First-principles data

With PBEsol, we obtain for orthorhombic UWB4 in #65 (+3% equibiaxial strain in (001), other strain components zero) a density of states within about 0.4 eV of the Fermi energy of 0.913 states/eV per atom, a spin polarization ratio near the Fermi energy of 24.56 %, an E(ε) − E(0) of 33.78 meV atom⁻¹ and an avg. in-plane stress (+ = tension) of 16.63 GPa. Calculations on ScV2B6 in P6/mmm (P6/mmm order with 42% unlike pairs) with HSE06 yield a density of states within about 0.4 eV of the Fermi energy of 0.224 states/eV per atom. With r²SCAN+D3(BJ)-ATM, we obtain for orthorhombic Nb2MoVS8 in #25 a density of states within about 0.4 eV of the Fermi energy of 0.338 states/eV per atom and a largest local magnetic moment (spin contribution) of 1.238 Bohr magnetons. Calculations on LiNbCoAl in P4/nmm with LAK yield a density of states within about 0.4 eV of the Fermi energy of 0.649 states/eV per atom.